DFT results

## bare α-Al2O3(0001), surface Al atom (bonded to 3 O, and to O of the adsorbate; 0.4 Å above the adsorbate-free surface's top heavy atom) beside adsorbed atomic O, coverage 0.73 per nm²
PBEsol ΔSCF on r2SCAN+rVV10 geometries results
remark: its calibration, in a metal, may not carry over
core-level Al 2p3/2 binding energy (from the vacuum level of the adsorbate-free surface, calibrated to one measured line): 78.78 eV